{"formula": "ordered SnS1.5Se0.5", "sg": "P-1", "case": "biaxial ε∥ = -3.6%, (001) plane", "xc": "rev-vdW-DF2", "theoretical Eg^dir [eV]": 0.297}
{"formula": "BrCuHgI", "sg": "P3m1", "xc": "r2SCAN meta-GGA", "remark": "without LO-TO splitting", "highest Γ-point phonon frequency [cm^-1]": 188}
{"formula": "Ga2MgSe4", "sg": "R3m", "xc": "optB88-vdW", "E_f [eV per atom]": -0.73}
{"formula": "NdNi4Cu", "sg": "Cmmm", "case": "-0.75% biaxial strain in the (001) plane", "xc": "DFT (PBEsol)", "remark": "doubtful: the run may have ended in a false, metastable or unconverged electronic or spin state", "total magnetic moment per atom [μB per atom]": 0.41}
{"formula": "HfNi2PdSi4", "sg": "Pm", "xc": "PET-OMat-S (machine-learned potential)", "lowest optical phonon frequency at Γ (imaginary shown as negative) [cm^-1]": 68.75}
{"formula": "cubic Laves phase Cr2Zr", "xc": "DFT (PBEsol)", "ν (Hill average)": 0.371, "longitudinal wave speed cL in a polycrystal [km s⁻¹]": 6.005, "aggregate shear-wave velocity VS [km s⁻¹]": 2.718, "θD from the mean sound velocity [K]": 373.6}
{"formula": "Ba2FeO6Pb", "sg": "Fm-3m", "xc": "vdW-DF-cx", "remark": "not the ground state", "average DOS within approximately ±0.2 eV of the Fermi level [states/eV per atom]": 0.118, "electron spin polarization in an energy window around EF [%]": -27.41, "largest on-site spin moment [μ_B]": 2.636}
{"formula": "Al2As2NSb", "sg": "Imm2", "xc": "SevenNet-l3i5 (machine-learned potential)", "bulk modulus B0 [GPa]": 71}